MnO2Se2Sr2Zn (space group Cm, #8) was studied in r2SCANh, where its maximum local spin moment equals 4.003 Bohr magnetons.

Within DFT-r2SCAN, HP-bismuth(III) oxide (+1.6% isotropic strain within the (0001) plane) is found to have a lattice parameter a of 7.928 Å, a lattice parameter c of 6.075 Å, a mass density of 9.360 g/cm3, an average nearest-neighbour interatomic distance of 2.119 Å, a shortest O–X distance (X in the first shell) of 2.114 Å and a maximum distance from O to its first-shell neighbors of 2.402 Å. Experimentally, unstrained Bi2O3 (phase not stated) has a density of 9.044 g/cm³ (from fused basic nitrate).

Within PBEsol+DMFT, rhombohedral perovskite CuLaO3 is found to have a maximum PM-phase persistent d-shell moment of 0.103 Bohr magnetons, an instantaneous d-shell moment (maximum over sites) of 0.941 Bohr magnetons and a quasiparticle mass enhancement of 1.314.

Within DFT-r2SCAN, B3 calcium selenide is found to have a highest Γ-point phonon frequency of the simulation cell of 226.4 cm-1.

YZr2 (space group R-3m) was studied in optB86b-vdW, where its formation enthalpy equals 0.10 eV atom⁻¹.

Cu2CdHfSe2Te2 (space group Fmm2) (+1% biaxial strain in the (001) plane) was studied in DFT-PBEsol (remark: without LO-TO splitting), where its highest phonon wavenumber at q = 0 (without LO–TO splitting) equals 228 cm-1.

Co6PbSn2Zn3 (space group Immm, #71) was studied in DFT-PBEsol, where its formation enthalpy equals 0.06 eV atom⁻¹.

La6Tl3In (space group Pmm2) was studied in DFT-PBEsol (remark: doubtful), where its cell length b equals 8.125 Å.

Within DFT-HSE06, GeSi2 (space group P-3m1, #164) (-1.5% isotropic strain within the (0001) plane) is found to have a calculated lowest direct bandgap of 2.166 eV.

AsCd2PSb2Si2 (space group C2, #5) was studied in HISS+SOC, where its orientationally averaged effective hole mass (harmonic average) equals 0.182 m₀, its highest Γ-point phonon frequency of the simulation cell equals 456.6 cm-1 and its alloy formation enthalpy from the C2 parent compounds Cd2Si2PAs3 and Cd2Si2PSb3 equals 25.50 meV/atom.

Within DFT-HSE06, TaNbP2 (space group Pmm2) (+1.5% biaxial strain in the (010) plane) is found to have a calculated E_gap of 0.00 eV.

ZrNb2W3 (space group P4/mmm) (on the lattice of MoNb2W3) was studied in PBEsol+SOC, where its DOS near EF (about ±0.2 eV) equals 0.920 states/eV per atom.

Within DFT-r2SCAN, Co3NiPd2Pt2 (space group C2/m, #12) is found to have a magnetization M of 1.09 μB per atom.

Cu4GaLu (space group Cmmm, #65) was studied in DFT (LDA), where its DOS near EF (about ±0.2 eV) equals 0.448 states/eV per atom.

yttrium niobate (YNbO4) (space group F-43m, #216) was studied in DFT-PBEsol, where its incompressibility equals 67 GPa.

Within DFT-r2SCAN, Rh5Pt (space group P4/mmm) (on the lattice of Pd5Pt) is found to have a lowest q = 0 optical phonon frequency ν_opt (minus sign if imaginary) of 71.76 cm-1.

Within DFT-PBEsol, Hf5O3Zr (space group P31m, #157) is found to have a lowest q = 0 optical phonon frequency ν_opt (minus sign if imaginary) of 91.97 cm-1.

CsF6KTi (space group P312, #149) (at the lattice parameters of CsKZrF6) was studied in DFT-PBEsol, where its total (electronic + ionic) dielectric constant equals 7.8.

Within DFT-r2SCAN, Ca2H2Se (space group I4/mmm, #139) is found to have a formation enthalpy of -1.28 eV atom⁻¹.

MgO4Sc2 (space group R3m, #160) was studied in MACE-MPA-0 (machine-learned potential), where its mean atomic volume equals 12.5 A^3/atom.

Within DFT-r2SCAN, CaZnGa2Al (space group I-4m2) (+3% biaxial strain in the (001) plane, other dimensions held) is found to have a lowest q = 0 optical phonon frequency ν_opt (minus sign if imaginary) of 75.41 cm-1.

Within DFT-r2SCAN, GeO6PbTe (space group P312, #149) is found to have a lowest q = 0 optical phonon frequency ν_opt (minus sign if imaginary) of 77.63 cm-1, a ⟨ε∞⟩ of 4.066, a n∞ (orientational average) of 2.016 and a refractive index difference ne − no of -0.017.

Within DFT-PBEsol, GeLa3 (space group Pm-3m, #221) (remark: doubtful) is found to have a Fermi velocity averaged over the Fermi surface of 3.487 10⁵ m/s.

Within HSEsol+SOC, Zr3C2N (space group P-3m1) is found to have a calculated E_gap of 0.00 eV.

Within DFT-r2SCAN, AuCuIn2Te4 (space group I-42m, #121) (at the lattice parameters of AgCuIn2Te4) (remark: without LO-TO splitting) is found to have a highest phonon wavenumber at q = 0 (without LO–TO splitting) of 170 cm-1.

Within WC, Mo2Si (space group I4/mcm, #140) is found to have a calculated E_gap of 0.00 eV.

GeLiNO (space group Pmmn, #59) was studied in SCAN+rVV10 (remark: doubtful: the cell isn't fully relaxed), where its formation enthalpy equals -1.23 eV atom⁻¹.

OsPSb (space group Pmn2_1, #31) was studied in TASK, where its electron effective mass m* equals 0.58 m₀.

Within PBEsol+U, FGdTe (space group P4/nmm, #129) is found to have a maximum local spin moment of 6.879 Bohr magnetons.

ordered Hf0.75Ti0.25C (space group Pm-3m, #221) was studied in LAK, where its DOS near EF (about ±0.2 eV) equals 0.103 states/eV per atom.

CaCrF6 (space group R-3m, #166) was studied in MACE-MPA-0 (machine-learned potential) (remark: without LO-TO splitting), where its highest phonon wavenumber at q = 0 (without LO–TO splitting) equals 579 cm-1.

Within r2SCAN+D3(BJ), W3MoS2Se6 (space group P3m1) is found to have a lowest q = 0 optical phonon frequency ν_opt (minus sign if imaginary) of 16.67 cm-1.